crystal  symmetry  theory  energy of formation [eV per atom]
Rh2Sn3S3  R-3  r²SCAN  -0.6